When PbCd2S3 in No. 156 (constrained to the PbCd2Se3 lattice) is calculated with HSE06, the calculated band gap E_g is 1.86 eV.